DFT results

the aqueous cleavage of the Ge-Si bond of GeH(SiH3)(OH)-SiH3 (a cluster model of SiGe) by OH⁻ (3 further explicit waters, etchant at 1 mol/L, associative path) was studied in LC-ωPBE-D3(BJ)/SMD//B3LYP-D4 (remark: this method missed its lab check; the change with temperature is unreliable; ωB97M-V's barriers for Ge and SiGe are far above those from measured etch rates), where its log10 of the Eyring rate per bond in s⁻¹ (80 °C, 1 mol/L of etchant) equals -2.9.